* TS for the homogeneous vapor-phase exchange of ligands that converts GeH₃CH₃ and Al(CH₃)₃ into GeH₂(CH₃)₂ and AlH(CH₃)₂, singlet path: ωB97X-D3(BJ) r(Al–H) for the bond being formed 1.66 Å, Mayer bond order of the forming Al-H bond 0.49
* gas-phase protolysis transition state [AlH(CH₃)₂···CH₃C(O)OH]‡ leading to Al(CH₃C(O)O)(CH₃)₂ + H₂, singlet path: ωB97X-D3(BJ) bond-breaking Al···H distance 1.74 Å, Mayer bond order for the Al-H bond being cleaved 0.50, bond-breaking H···O distance 1.23 Å, Mayer bond order for the H-O bond being cleaved 0.43, r(Al–O) for the bond being formed 1.87 Å, Mayer bond order of the forming Al-O bond 0.68